Q: What does r2SCAN give for intermetallic Ti₄TaFe (space group No. 12)?
A: The d_NN(Ti–Fe) is 2.43 Å, the shortest Ti–Ti bond length is 2.65 Å and the d_NN(Ta–Fe) is 2.72 Å.

Q: What does r2SCAN+rVV10 give for the thallium silver indium selenide TlAg₂InSe₄ (space group No. 82)?
A: The d_NN(In–Se) is 2.60 Å, the d_NN(Ag–Se) is 2.63 Å and the d_NN(Tl–Se) is 2.68 Å.

Q: What does r2SCAN give for the barium manganese rhodium oxide BaMnRhO₆ (space group No. 149)?
A: The d_NN(Mn–O) is 1.87 Å, the d_NN(Rh–O) is 1.92 Å and the d_NN(Ba–O) is 2.66 Å.

Q: What does r2SCAN give for the praseodymium platinum oxide Pr₂PtO₄ (space group No. 64)?
A: The d_NN(Pt–O) is 2.07 Å and the d_NN(Pr–O) is 2.33 Å.

Task: estimate the r2SCAN+rVV10 result for KSrTaSe4 (space group P21/m).
Answer: d_NN(Ta–Se) 2.39 Å, d_NN(Sr–Se) 3.14 Å and d_NN(K–Se) 3.31 Å

Task: estimate the r2SCAN+rVV10 result for C₃₀H₂F₂₀O₄Pt (space group No. 2).
Answer: d_NN(H–C) 1.08 Å, d_NN(C–O) 1.28 Å, d_NN(C–F) 1.32 Å, shortest C–C bond length 1.38 Å and d_NN(Pt–O) 1.98 Å

Q: What does r2SCAN give for Tm15S22 (space group C2/m)?
A: The d_NN(Tm–S) is 2.57 Å.

Q: What does r2SCAN give for intermetallic Ti₂VPd (space group No. 131)?
A: The shortest Ti–Ti bond length is 2.45 Å, the shortest V–V bond length is 2.47 Å and the d_NN(Ti–Pd) is 2.76 Å.

Task: estimate the r2SCAN result for Nd₃LiSiS₇ (space group No. 173).
Answer: d_NN(Si–S) 2.09 Å, d_NN(Li–S) 2.60 Å and d_NN(Nd–S) 2.84 Å

Q: What does r2SCAN give for the yttrium rhodium germanide Y₂Rh₂Ge (space group No. 15)?
A: The d_NN(Rh–Ge) is 2.54 Å and the d_NN(Y–Rh) is 2.84 Å.

Q: What does r2SCAN give for LiBa2AgH6 (space group Fm-3m)?
A: The d_NN(Li–H) is 2.02 Å, the d_NN(Ag–H) is 2.05 Å and the d_NN(Ba–H) is 2.88 Å.

Task: estimate the r2SCAN result for Y3ScP4 (space group P2/c).
Answer: d_NN(Sc–P) 2.73 Å and d_NN(Y–P) 2.79 Å